formula  space group  case  functional  remark  mean density of states in a window of roughly ±0.4 eV centred on E<sub>F</sub> [states/eV per atom]
Ge1 Ni1 Pt3 Si3  Pm  neutral interstitial H atom (H<sub>i</sub>), 32-atom cell  r2SCAN  -  0.276
Ag1 In2 Na3  Fd-3m  substitutional Al on the In site (Al<sub>In</sub>), 1 in 8  PBEsol  doubtful  0.337